Formula; Case; Theory; Remark; Ionization energy from the bulk VBM averaged over both surfaces [eV]
isolated slab with 6 metal-atom layers built from bulk P21/c HfO2 in the (001) orientation; 1 × (O → 2 F) per face per cell, cell area 26 Å²; r²SCAN+rVV10; "the same calculation in HSE06 missed its lab check; the k-mesh can miss a band edge"; 7.69
isolated slab with 6 metal-atom layers built from bulk P21/c ZrO2 in the (100) orientation; 1 × (O → 2 F) per face per cell, cell area 28 Å²; r²SCAN+rVV10; "the same calculation in HSE06 missed its lab check; the k-mesh can miss a band edge"; 8.96
isolated slab with 2 metal-atom layers built from bulk P21/c Hf0.5Zr0.5O2 in the (-111) orientation; alternating planes of hafnium and zirconium, uptake of 4 H2O per 44 Å² cell on each face; one-shot HSE06 on r²SCAN+rVV10 orbitals and geometries; "this method missed its lab check; some molecules are loosely bound and turn easily; sensitive to the arrangement of H; the k-mesh can miss a band edge"; 6.18